DFT results

Formula & Symmetry & Method & Formation energy [eV/atom] \\
\hline
Pb$_3$S$_2$Se & P-3m1, trigonal & PBEsol & -0.5 \\
Ga$_5$CoLa & P4/mmm, tetragonal & r²SCAN & -0.4 \\